| crystal | space group | system | functional | remark | result |
|---|---|---|---|---|---|
| Mg₁₄MnGa | P6̄m2, #187 | neutral antisite gallium on the magnesium sublattice (Ga_Mg) (next to 1 Ga, 10 Mg and 1 Mn), 48-atom cell | DFT-r2SCAN | - | average outward movement of the atoms coordinating the defect site -0.045 Å; maximum host-atom displacement Δr_max 0.132 Å |
| Ta₂W₂S₃Se₅ | P3m1, #156 | neutral antisite sulfur on the tungsten sublattice (S_W) (site 2 of 2), 36-atom cell | r2SCAN+rVV10 | - | average outward movement of the atoms coordinating the defect site 0.093 Å; maximum host-atom displacement Δr_max 0.171 Å |
| ordered Hf₀.₅Ti₀.₅Si₂ | F222, #22 | neutral vacant silicon site (Va_Si) (14-fold site), 36-atom cell | DFT-r2SCAN | - | average outward movement of the atoms coordinating the defect site -0.033 Å; maximum host-atom displacement Δr_max 0.350 Å |
| Mg₃RhPt₂In₃ | P31m, #157 | neutral antisite indium on the platinum sublattice (In_Pt), 54-atom cell | DFT-PBEsol | - | average outward movement of the atoms coordinating the defect site 0.103 Å; maximum host-atom displacement Δr_max 0.174 Å |
| PdAgO3 | Cmmm | neutral Pd-on-Ag antisite (8-fold site), 30-atom cell | DFT-r2SCAN | - | average outward movement of the atoms coordinating the defect site -0.077 Å; maximum host-atom displacement Δr_max 0.181 Å |
| Y2Ni2Te | P-6m2 | neutral Ni vacancy (site 1 of 2), 35-atom cell | DFT-r2SCAN | - | average outward movement of the atoms coordinating the defect site -0.064 Å; maximum host-atom displacement Δr_max 0.064 Å |
| Mg₂Y₃ | P4/mmm, #123 | neutral antisite yttrium on the magnesium sublattice (Y_Mg) (site 1 of 2), 40-atom cell | DFT-r2SCAN | - | average outward movement of the atoms coordinating the defect site 0.109 Å; maximum host-atom displacement Δr_max 0.174 Å |
| Cd6SSe2Te3 | P-4m2 | neutral Cd-on-Te antisite (site 1 of 2), 24-atom cell | DFT-r2SCAN | - | average outward movement of the atoms coordinating the defect site 0.005 Å; maximum host-atom displacement Δr_max 0.199 Å |
| Sr₂PbSnO₆ | P2₁/c, #14 | neutral vacant tin site (Va_Sn), 40-atom cell | DFT-r2SCAN | - | average outward movement of the atoms coordinating the defect site 0.057 Å; maximum host-atom displacement Δr_max 0.632 Å |
| Hf₄ZrN₄ | I4/m, #87 | neutral antisite hafnium on the zirconium sublattice (Hf_Zr), 36-atom cell | DFT-r2SCAN | - | average outward movement of the atoms coordinating the defect site -0.036 Å; maximum host-atom displacement Δr_max 0.036 Å |
| Ga₇N₂P₂As₃ | P1, #1 | neutral vacant gallium site (Va_Ga) (site 4 of 7), 28-atom cell | DFT-r2SCAN | doubtful: the result may have an error that comes from the set-up or the analysis | average outward movement of the atoms coordinating the defect site 0.246 Å |
| RuAgO₄ | C2/c, #15 | neutral vacant oxygen site (Va_O) (site 2 of 2), 24-atom cell | DFT-PBEsol | - | average outward movement of the atoms coordinating the defect site 0.378 Å; maximum host-atom displacement Δr_max 1.108 Å |
| BaPtZn₄ | Pmma, #51 | neutral vacant barium site (Va_Ba), 24-atom cell | DFT-r2SCAN | - | average outward movement of the atoms coordinating the defect site -0.206 Å; maximum host-atom displacement Δr_max 0.559 Å |
| ordered Sr₀.₇₅Ca₀.₂₅Al₂ | P3m1, #156 | neutral vacant aluminum site (Va_Al) (site 1 of 4), 36-atom cell | DFT-r2SCAN | - | average outward movement of the atoms coordinating the defect site 0.051 Å; maximum host-atom displacement Δr_max 0.088 Å |
| La₂Ir₄AlSn₃ | P4̄m2, #115 | neutral antisite aluminum on the tin sublattice (Al_Sn) (4-fold site), 30-atom cell | DFT-r2SCAN | - | average outward movement of the atoms coordinating the defect site -0.134 Å; maximum host-atom displacement Δr_max 0.172 Å |
| BeZn3S2Se2 | Cmm2 | neutral Se vacancy, 32-atom cell | DFT-r2SCAN | - | average outward movement of the atoms coordinating the defect site -0.280 Å; maximum host-atom displacement Δr_max 0.592 Å |
| In6P5As | C2 | neutral In vacancy (site 1 of 3), 36-atom cell | DFT-r2SCAN | - | average outward movement of the atoms coordinating the defect site -0.213 Å; maximum host-atom displacement Δr_max 0.239 Å |
| Bi₂S₃ | P1̄, #2 | neutral vacant sulfur site (Va_S) (5-fold site), 30-atom cell | DFT-r2SCAN | - | average outward movement of the atoms coordinating the defect site -0.061 Å; maximum host-atom displacement Δr_max 0.398 Å |
| Sr3In7Ga4 | P-1 | neutral Sr-on-In antisite (5-fold site), 28-atom cell | DFT-r2SCAN | - | average outward movement of the atoms coordinating the defect site 0.117 Å |
| NaBaBO₃ | C2/m, #12 | neutral vacant sodium site (Va_Na) (site 2 of 2), 48-atom cell | DFT-r2SCAN | - | average outward movement of the atoms coordinating the defect site 0.178 Å; maximum host-atom displacement Δr_max 0.240 Å |
| LaYTiO₅ | P1, #1 | neutral vacant titanium site (Va_Ti), 32-atom cell | DFT-HSE06 | - | average outward movement of the atoms coordinating the defect site 0.182 Å; maximum host-atom displacement Δr_max 0.664 Å |
| LaRhAl11 | P-1 | neutral Al vacancy (next to 9 Al, 2 La and 1 Rh), 26-atom cell | DFT-r2SCAN | - | average outward movement of the atoms coordinating the defect site -0.034 Å; maximum host-atom displacement Δr_max 0.199 Å |
| RuRhZnSn | F4̄3m, #216 | neutral vacant tin site (Va_Sn), 32-atom cell | DFT-r2SCAN | - | average outward movement of the atoms coordinating the defect site -0.020 Å; maximum host-atom displacement Δr_max 0.091 Å |
| Ca2Rh4InGa3 | P-4m2 | neutral Rh-on-Ga antisite (5-fold site), 30-atom cell | DFT-r2SCAN | - | average outward movement of the atoms coordinating the defect site -0.018 Å; maximum host-atom displacement Δr_max 0.239 Å |
| MnBi2Te4 | P-1 | neutral Bi-on-Te antisite (site 3 of 4), 28-atom cell | DFT-r2SCAN | not the ground state | average outward movement of the atoms coordinating the defect site 0.000 Å; maximum host-atom displacement Δr_max 0.168 Å |
| V₆GeSb | Pm3̄, #200 | neutral antisite antimony on the germanium sublattice (Sb_Ge), 32-atom cell | DFT-r2SCAN | - | average outward movement of the atoms coordinating the defect site 0.062 Å; maximum host-atom displacement Δr_max 0.063 Å |
| Pd2AuTe6 | P-31m | neutral Te vacancy, 27-atom cell | DFT-r2SCAN | - | average outward movement of the atoms coordinating the defect site 0.031 Å; maximum host-atom displacement Δr_max 0.858 Å |
| Cd₃Hg₂ZnS₆ | P3m1, #156 | neutral vacant cadmium site (Va_Cd) (site 2 of 3), 48-atom cell | DFT-r2SCAN | - | average outward movement of the atoms coordinating the defect site -0.141 Å; maximum host-atom displacement Δr_max 0.186 Å |
| ordered Zr₀.₆Ti₀.₄N | I4/mmm, #139 | neutral vacant zirconium site (Va_Zr) (site 1 of 2), 50-atom cell | DFT-r2SCAN | - | average outward movement of the atoms coordinating the defect site 0.060 Å; maximum host-atom displacement Δr_max 0.176 Å |
| Ba₂YAg₃Bi₄ | P4̄m2, #115 | neutral antisite yttrium on the barium sublattice (Y_Ba), 30-atom cell | DFT-r2SCAN | - | average outward movement of the atoms coordinating the defect site -0.026 Å; maximum host-atom displacement Δr_max 0.129 Å |
| KAgCl3 | C2/c | neutral Ag vacancy, 30-atom cell | DFT-r2SCAN | - | average outward movement of the atoms coordinating the defect site 0.035 Å; maximum host-atom displacement Δr_max 0.550 Å |
| NaSrAs | F-43m | neutral Na vacancy, 24-atom cell | DFT-r2SCAN | - | average outward movement of the atoms coordinating the defect site 0.079 Å; maximum host-atom displacement Δr_max 0.082 Å |